V$_{2}$Se$_{3}$ in R$\bar{3}$c, no. 167 by HSE (remark: not the ground state; doubtful; without LO-TO splitting) → highest-frequency Γ mode without LO–TO splitting 333 cm-1
ScPtCu in Cmcm, no. 63 by GGA-PBEsol → computed band-gap energy 0.00 eV
MgCd$_{2}$O$_{3}$ in P$\bar{3}$m1, no. 164, +1.5% (0001) biaxial strain by PET-OMat-S (machine-learned potential) → mean atomic volume 12.6 A^3/atom
Ag2GaBO4 in I-4, -0.75% biaxial strain in the (001) plane by TASK → computed band-gap energy 1.54 eV
Ba2CaNbO6 in C2/m, -3% uniaxial strain along [100] by PET-MAD-S 1.6 (machine-learned potential) → lowest ω$_{opt}$(Γ) (< 0 if imaginary) -25.28 cm-1
ordered Sn$_{0.5}$Ge$_{0.25}$Si$_{0.25}$O$_{2}$ in C2/m, no. 12 by r²SCAN → conduction-band effective mass 0.26 m0
4H-silver, +1.2% [11$\bar{2}$0] uniaxial strain by r²SCAN → electronic density of states near the Fermi level (within about 0.2 eV) 0.267 states/eV per atom, mean Fermi speed 14.18 10⁵ m/s, energy relative to the unstrained structure 0.752 meV/atom, σ (uniaxial, tension positive) 1.121 GPa
ordered Na$_{0.5}$Li$_{0.5}$InO$_{2}$ in I$\bar{4}$, no. 82 by SCAN+rVV10 → hole eff. mass (directional harmonic avg.) 1.093 m0
Y3As2Bi in P-3m1, -1.6% biaxial strain in the (0001) plane by HSE (remark: without LO-TO splitting) → highest-frequency Γ mode without LO–TO splitting 211 cm-1
ordered Cd$_{0.25}$Hg$_{0.75}$S$_{0.25}$Te$_{0.75}$ in Amm2, no. 38 by AM05 → lowest ω$_{opt}$(Γ) (< 0 if imaginary) 13.82 cm-1
ordered InP$_{0.2}$Sb$_{0.8}$ in I$\bar{4}$, no. 82 by r2SCAN+rVV10 (remark: doubtful: the gap is so narrow that the bands may be inverted) → hole eff. mass (directional harmonic avg.) 0.048 m0
Al$_{2}$TeSe$_{4}$ in I4/m, no. 87 by GW (G0W0 from HSE06) → computed band-gap energy 2.75 eV
Sc$_{2}$YN$_{3}$ in P$\bar{3}$m1, no. 164 by r²SCAN → mass density 4.883 g cm⁻³, ⟨d$_{NN}$⟩ 2.307 Å, a 3.284 Å, unit-cell edge length c 8.042 Å, average distance from the Y site to its 6 nearest neighbors 2.384 Å
LiScAuGa in F-43m by GGA-PBEsol → ε$_{s}$ 24.3
LiIrSe2 in P-3m1 by GAM → C$_{13}$ 28.63 GPa, C$_{33}$ 57.19 GPa, C$_{44}$ 20.78 GPa, ν$_{VRH}$ 0.258, v$_{L}$ (polycrystal) 3.528 km/s, polycrystalline transverse sound velocity 2.015 km/s
CaIrRuGe$_{2}$ in I$\bar{4}$m2, no. 119 by r2SCAN+rVV10 → formation energy -0.66 eV/atom
ZrCoBi in F$\bar{4}$3m, no. 216, +1% [110] uniaxial strain by GGA-PBEsol → mean atomic volume 19.4 A^3/atom
HfWN in P31m, no. 157 by MACE-MPA-0 (machine-learned potential) → lowest ω$_{opt}$(Γ) (< 0 if imaginary) 19.32 cm-1
ordered PbSnS$_{1.5}$Te$_{0.5}$ in Pmmm, no. 47 by r²SCAN → formation energy -0.47 eV/atom
TiIrCu in Cmcm, no. 63 by HSE → computed band-gap energy 0.00 eV
BaO in P63/mmc, started as wurtzite by r²SCAN → total energy with respect to the NaCl-type structure 42.00 meV/atom
InGa2AlP4 in C2/m, on the lattice of InGa2AlAs4 by GGA-PBEsol (remark: without LO-TO splitting) → highest-frequency Γ mode without LO–TO splitting 285 cm-1
ordered In$_{0.5}$Al$_{0.25}$Ga$_{0.25}$P$_{0.5}$Sb$_{0.5}$ in Cm, no. 8, -0.8% (010) biaxial strain by HSE → a 14.04 Å, cell length b 4.257 Å, unit-cell edge length c 7.295 Å, mass density 4.888 g cm⁻³, ⟨d$_{NN}$⟩ 2.496 Å, minimum first-shell distance around Sb 2.630 Å
PbCO2Cl in C2/m by MN15 → computed band-gap energy 6.18 eV